Zn5Te4Se (P3m1), interstitial Al by r2SCAN+rVV10 (remark: with one Zn atom pushed out of its site) => relaxation volume of one Al interstitial 30.3 Å^3
MgRu2O6 (P4_2/mnm, tetragonal), Al interstitial by DFT (r2SCAN) => relaxation volume of one Al interstitial 4.4 Å^3, net cell magnetic moment change ΔM for one added Al atom 0.00 Bohr magnetons